hexagonal Hg₄CrGaO₇ (space group P6₃/mmc); r2SCAN; largest spin moment on one atom 3.050 μB
orthorhombic tridymite (SiO₂) (space group C222₁), under biaxial strain of +2.4% in the (001) plane, other dimensions fixed; PBE; lowest optical phonon at the zone centre (negative if imaginary) 39.37 cm⁻¹; mean electronic relative permittivity 2.140; long-wavelength refractive index (mean over directions) 1.463 [lab value: unstrained SiO2 (tridymite): refractive index 1.47 (average); unstrained SiO2 (α-quartz, P3121): electronic permittivity 2.4]
HgZnS2 (space group P3m1), at 2 GPa; LDA; calculated band gap 0.00 eV
orthorhombic NaTlCr₄O₈ (space group Pmmn); r2SCAN; net magnetic moment 0.00 μB per atom
trigonal LiSbS₂ (space group P3̄m1); PBEsol (remark: without LO-TO splitting); highest zone-center phonon frequency 324 cm⁻¹
InAlO3 (space group R32), +2.25% uniaxial strain along [1-100]; PBEsol; lattice constant a 5.268 Å; lattice constant c 13.54 Å; density 5.904 g/cm³; mean distance to the nearest neighbour 1.968 Å; shortest distance from O to its first shell of neighbours 1.910 Å; longest distance from O to its first shell of neighbours 2.096 Å
NiAs-type CrSb (space group P63/mmc), +2% uniaxial strain along [11-20]; WC; net magnetic moment 1.40 μB per atom
alpha-Si₃N₄, uniaxial strain ε = -1% along [112̄0]; PBEsol; energy relative to the unstrained cell 1.142 meV/atom; uniaxial stress, positive in tension -3.321 GPa